Within Boltzmann equation in r²SCAN, CdGa4P4S (space group R3m) (temperature: 300) is found to have an average lattice thermal conductivity at 300 K (r2SCAN) of 23.0 W/m·K, a smallest eigenvalue of the κL tensor at 300 K (r2SCAN-BTE) of 11.11 W/m·K, a ratio of maximum to minimum directional lattice thermal conductivity at 300 K from the Boltzmann transport equation with the r2SCAN functional of 2.61, a r2SCAN BTE mode-averaged phonon linewidth normalized by frequency at 300 K of 0.65 % and a proportion of κL due to wave-like phonon tunnelling at 300 K (Boltzmann equation, r2SCAN) of 0.49 %.

Within DFT (r2SCAN), Ta4Nb2C5 (space group C2/m) is found to have a transport spin polarisation Pt (negative for minority spin) of 0.00 %, a ħω_p (minimum over directions) of 3.31 eV, a maximum plasma frequency over all directions of 4.12 eV, a resistivity scaling figure of merit ρ0 × λ of 17.1 10⁻¹⁶ Ω m², a best-axis ρλ product of 14.6 10⁻¹⁶ Ω m² and a ρ0λ along the worst transport axis of 22.8 10⁻¹⁶ Ω m².

fluorite-type CuAl2 (space group Fm-3m) (spin-orbit: if heavy) was studied in DFT (r2SCAN), where its r2SCAN resistivity of a square wire of width 8 nm at 300 K, including any spin-orbit correction equals 13.4 μΩ-cm.

Within hybrid DFT (HSE06), RbKSi6As6 (space group Cm) is found to have a calculated energy gap of 1.63 eV.